First-principles data

hafnium interfacial diffusion at the coincidence-lattice interface of Ru(0001) against Ti-terminated TiN(111), matched at 16:13 surface cells, rotated by 13.9°, TiN strained by 0.3% and 0.3% by RPBE (remark: the same calculation in r2SCAN missed its lab check; an idealized interface) -> migration barrier of the pair of substitutional Hf and a vacancy on Ru sites (along [2-1-10]) 2.43 eV, migration barrier of the pair of substitutional Hf and a vacancy on Ru sites (along [01-10]) 2.43 eV